Q: What does RPBE//r2SCAN+rVV10 give for the etch step (*Si)Si(OH)3 + HF(g) → *SiH + SiF(OH)3(g) (HF breaking the last Si-Si back bond; once the site has reacted with 2 H2O) on Si(110) with a monolayer of H (one on each outermost Si atom) (cell area 1.25 nm²) (remark: not checked against measurements)?
A: The adsorption energy before reaction (negative if bound) is -0.22 eV.

Q: What does HSE06 on r2SCAN geometries give for a Ga atom (neighbours O at 1.81, 1.88, 1.89, 2.04 and 2.08 Å; nearest metal Ga at 2.87 Å; 4.92 Å from the defect) at an O vacancy holding one H (charge 0; as H on metal; the missing O was bonded to 2 Ga and 1 Zn; nearest metals Ga at 1.7 Å, Ga at 1.9 Å, Zn at 2.3 Å, Zn at 3.0 Å and Zn at 3.3 Å) in amorphous Ga-Zn oxide (Ga:Zn = 1:1) (remark: a learned potential made the glass; it may ionize in a larger cell; this form is never the stable one in HSE06)?
A: The net s spin on the atom (in its PAW sphere) is 0.008 electrons, the net p spin on the atom (in its PAW sphere) is 0.006 electrons and the net d spin on the atom (in its PAW sphere) is 0.001 electrons.